DFT results

formula & space group & system & experiment & theory & remark & surface energy [J m-2] \\
\hline
TlCuTiTe$_3$ & P2$_1$/m, #11 & (20$\bar{1}$) slab & - & r2SCAN & perhaps lowered by a distortion & 0.23 \\
ErHf$_2$Os$_3$ & P4/mmm, #123 & (001) slab & - & r2SCAN & - & 2.42 \\
ZnCr5S6 & P-31m & (10-10) surface & - & r2SCAN & - & 0.61 \\
Hf$_3$TaO & Pm$\bar{3}$m, #221 & (111) slab & - & r2SCAN & - & 2.09 \\
PaNi$_2$OsBe$_2$ & Cmmm, #65 & (201) slab, no spin & - & r2SCAN & - & 2.16 \\
ErIrB$_4$ & Pbam, #55 & (121) slab & - & r2SCAN & - & 2.26 \\
LuRu$_2$Ga & Fm$\bar{3}$m, #225 & (100) slab & - & r2SCAN & - & 1.57 \\
Lu$_2$HfTi$_3$Ga$_3$N$_3$ & Cm, #8 & (110) slab & - & r2SCAN & - & 1.91 \\
Ca$_3$MgHf$_2$Zr$_2$O$_{12}$ & P4$_2$/n, #86 & (110) slab & - & r2SCAN & - & 1.36 \\
CoRu$_7$ & P$\bar{6}$m2, #187 & (10$\bar{1}$1) slab & - & r2SCAN & - & 3.13 \\
NbW9 & Cmmm & (100) surface & - & r2SCAN & - & 3.32 \\
TaW3 & Fm-3m & (331) surface & - & r2SCAN & - & 3.66 \\
ErIr2Pt (112) surface & P4/mmm, no. 123 & - & - & PBEsol & - & 2.24 \\
Tl$_2$Hg$_4$Zn$_3$Sn$_3$O$_{16}$ & P2, #3 & (11$\bar{1}$) slab & - & r2SCAN & - & 0.97 \\
PbGe$_{15}$O$_{32}$ & Cmmm, #65 & (010) slab & - & r2SCAN & - & 1.22 \\
SiO2 & Fd-3m & (311) surface & SiO2 (amorphous): mean surface energy = 0.259 J/m² (296 K, heat of solution) & r2SCAN & may be polar & 1.43 \\
Y$_3$CoNi$_2$Al$_3$ & P$\bar{6}$2m, #189 & (21$\bar{3}$0) slab, no spin & - & PBEsol & - & 1.63 \\
Ca2Mg2Hf3ZrO12 & P41 & (001) surface & - & r2SCAN & - & 1.56 \\
Hf4Ga2N & P4/mmm & (103) surface & - & r2SCAN & - & 1.63 \\
Hf$_3$P & I$\bar{4}$, #82 & (211) slab & - & r2SCAN & - & 2.10 \\
Hf$_6$RuSb$_2$ & P$\bar{6}$2m, #189 & (21$\bar{3}$0) slab & - & r2SCAN & - & 1.67 \\
Zr$_3$W$_2$GaC$_4$ & P6$_3$/mmc, #194 & (10$\bar{1}$3) slab & - & r2SCAN & - & 2.32 \\
PbGe$_2$O$_6$ & P$\bar{3}$1m, #162 & (10$\bar{1}$2) slab & - & r2SCAN & - & 1.20 \\
Zr3P & P42/n & (210) surface & - & r2SCAN & - & 1.93 \\
NaSr2CuTi2Ta2O12 & P42/n & (101) surface & - & r2SCAN & - & 1.14 \\
MgHf$_3$N & Pm$\bar{3}$m, #221 & (110) slab & - & r2SCAN & - & 2.05 \\
ErZrIr$_6$ & P4/mmm, #123 & (112) slab & - & r2SCAN & - & 2.28 \\
PaN (protactinium mononitride) & Fm$\bar{3}$m, #225 & (100) slab & - & r2SCAN & - & 1.90 \\
Sr$_2$BeSi$_2$O$_7$ & C2/c, #15 & (110) slab & - & r2SCAN & - & 0.90 \\
Hf2SiB & I41md & (114) surface & - & r2SCAN & - & 2.32 \\
Tl$_2$Ge$_2$O$_7$ & P2$_1$/c, #14 & (010) slab & - & r2SCAN & - & 0.82 \\
TaIr$_6$Ga & Fm$\bar{3}$m, #225 & (211) slab & - & r2SCAN & - & 2.80 \\